Computed values

dolomite-type MgSn(BO3)2, self-trapped electron / r2SCAN / self-trapping energy E_ST: 0.64 eV / level position below the CBM: 2.19 eV / lattice distortion energy: 1.55 eV / hopping activation energy E_a: 0.53 eV